Simulation summary

Nd2RhGe3 (Pmm2) by r2SCAN+rVV10 -> bulk modulus 94 GPa
Ti16AlSi31 (C2) by r²SCAN -> shear modulus 120 GPa, Young's modulus 282 GPa